{"formula": "Ni-adatom defect on free-standing monolayer SnS in the puckered phase", "xc": "r²SCAN+rVV10", "remark": "the same atoms are lower as another defect; such values missed their lab check", "E(0/+) - E_VBM [eV]": 0.50, "E_CBM - E(0/+) [eV]": 1.36, "(+1/0) charge transition level relative to the vacuum level [eV]": -4.45}